compound & system & method & remark & segregation energy from the sixth atomic layer to the second atomic layer (a fourfold site) (negative if favourable) [eV] & segregation energy from the sixth atomic layer to the second atomic layer (a threefold site) (negative if favourable) [eV] & segregation energy from the sixth atomic layer to the fourth atomic layer (negative if favourable) [eV] \\
\hline
clean GaAs(111)A-2×2 & neutral N atom on As's site, 1.66 nm² cell & HSE06-D3(BJ)//r²SCAN+rVV10 & r2SCAN+rVV10 missed its lab check & 0.12 & -0.40 & 0.15 \\
clean cation-polar (A) GaAs(111)-2×2 surface & neutral Sb atom on As's site, 1.66 nm² supercell & HSE06-D3(BJ)//r²SCAN+rVV10 & r2SCAN+rVV10 missed its lab check & -0.13 & -0.19 & -0.06 \\